When A15 V3Si in Pm-3n (-3% biaxial strain in the (111) plane, other dimensions held) is calculated with PET-OMat-S (machine-learned potential), the strain energy per atom is 33.12 meV/atom and the average in-plane stress (σ_xx + σ_yy)/2 (tensile > 0) is -14.78 GPa.
When 27R-carborundum (-2.4% biaxial strain in the (0001) plane) is calculated with MACE-MPA-0 (machine-learned potential), the strain energy per atom is 22.46 meV/atom and the average in-plane stress (σ_xx + σ_yy)/2 (tensile > 0) is -14.74 GPa.
We ran SevenNet-l3i5+D3(BJ) (machine-learned potential) on GaAlN2 in P3m1 (+1% uniaxial strain along [0001]) and found that its strain energy per atom is 1.108 meV/atom and its σ_uniaxial (tensile > 0) is 3.251 GPa.
When In7GaTeSe7 in P3m1 (+1.5% shear strain between [11-20] and [1-100]) is calculated with rev-vdW-DF2, the strain energy per atom is 0.434 meV/atom and the shear stress is 0.307 GPa.
We ran PBEsol+D3 on Al2TeSe in P-6m2 (+1.5% shear strain between [11-20] and [0001]) (remark: doubtful: it includes the strain energy of another functional's geometry) and found that its strain energy per atom is 0.195 meV/atom.
We ran PET-OMat-S (machine-learned potential) on Ba2HfZrO6 in Fm-3m (-1% biaxial strain in the (001) plane) and found that its strain energy per atom is 3.223 meV/atom and its average in-plane stress (σ_xx + σ_yy)/2 (tensile > 0) is -3.514 GPa.
We ran GGA-PBEsol on SnSiO4 in C2 (+0.75% uniaxial strain along [010]) and found that its strain energy per atom is 0.057 meV/atom and its σ_uniaxial (tensile > 0) is 0.197 GPa.
When Sn2Si3Ge5 in Imm2 (+1.5% uniaxial strain along [010]) is calculated with GGA-PBEsol, the strain energy per atom is 1.864 meV/atom and the σ_uniaxial (tensile > 0) is 1.702 GPa.
We ran PET-OMat-S (machine-learned potential) on ZrHfO4 in P-4m2 (+1% biaxial strain in the (001) plane) and found that its strain energy per atom is 3.869 meV/atom and its average in-plane stress (σ_xx + σ_yy)/2 (tensile > 0) is 5.352 GPa.
We ran GGA-PBEsol on Si6Ge5C in Cm (+1.8% shear strain between [001] and [010]) and found that its strain energy per atom is 1.315 meV/atom and its shear stress is 1.226 GPa.
We ran GGA-PBEsol on BaSrMo2O6 in P4/mmm (-2.4% biaxial strain in the (001) plane) (remark: doubtful) and found that its strain energy per atom is 23.05 meV/atom.
We ran SevenNet-l3i5 (machine-learned potential) on MgZnO2 in Pmn2_1 (-1% biaxial strain in the (001) plane) and found that its strain energy per atom is 1.075 meV/atom and its average in-plane stress (σ_xx + σ_yy)/2 (tensile > 0) is -1.339 GPa.
We ran GGA-PBE on wurtzite copper monoiodide in P6_3mc (-0.8% uniaxial strain along [0001]) and found that its strain energy per atom is 0.368 meV/atom and its σ_uniaxial (tensile > 0) is -0.478 GPa.
When rutile germanium(IV) oxide (-1% uniaxial strain along [001]) is calculated with rigid-ion Morse (force field), the strain energy per atom is 1.410 meV/atom and the σ_uniaxial (tensile > 0) is -4.842 GPa.
We ran MACE-MPA-0 (machine-learned potential) on CoNi3Si4 in Pm (+4.5% shear strain between [100] and [010]) and found that its strain energy per atom is 9.773 meV/atom and its shear stress is 5.807 GPa.
When W2Mo2Ge3Si5 in Pm (+1% uniaxial strain along [010]) is calculated with GGA-PBEsol, the strain energy per atom is 1.747 meV/atom and the σ_uniaxial (tensile > 0) is 4.159 GPa.
We ran Tersoff (force field) on GeSi3 in P3m1 (+1.6% uniaxial strain along [0001], other dimensions held) and found that its strain energy per atom is 2.966 meV/atom and its σ_uniaxial (tensile > 0) is 2.850 GPa.
We ran GGA-PBE on NaY2ScS4 in C2/m (+1.5% uniaxial strain along [010]) and found that its strain energy per atom is 1.424 meV/atom and its σ_uniaxial (tensile > 0) is 1.519 GPa.
When AlGaZnO4 in R3m (-1.5% uniaxial strain along [11-20]) is calculated with PET-OMat-S (machine-learned potential), the strain energy per atom is 1.002 meV/atom and the σ_uniaxial (tensile > 0) is -2.018 GPa.
When Sn4S5Se3 in Cm (-2.4% biaxial strain in the (001) plane, other dimensions held) is calculated with SevenNet-0 (machine-learned potential), the strain energy per atom is 7.296 meV/atom and the average in-plane stress (σ_xx + σ_yy)/2 (tensile > 0) is -2.022 GPa.
When BaSrZr2O6 in Cmcm (-1.6% biaxial strain in the (001) plane) is calculated with rigid-ion Morse (force field), the strain energy per atom is 8.282 meV/atom and the average in-plane stress (σ_xx + σ_yy)/2 (tensile > 0) is -5.758 GPa.
We ran PET-OMat-S (machine-learned potential) on AgAuCu3Al5 in Cm (-3% biaxial strain in the (100) plane, other dimensions held) and found that its strain energy per atom is 22.15 meV/atom and its average in-plane stress (σ_xx + σ_yy)/2 (tensile > 0) is -8.263 GPa.
When Hf2SSe3 in P3m1 (-1% biaxial strain in the (0001) plane) is calculated with MACE-MPA-0+D3(BJ) (machine-learned potential), the strain energy per atom is 2.053 meV/atom and the average in-plane stress (σ_xx + σ_yy)/2 (tensile > 0) is -1.442 GPa.
We ran PBEsol+D3 on disodium metasilicate (Na2SiO3) in Cmc2_1 (+1.2% biaxial strain in the (010) plane) and found that its strain energy per atom is 1.226 meV/atom and its average in-plane stress (σ_xx + σ_yy)/2 (tensile > 0) is 1.262 GPa.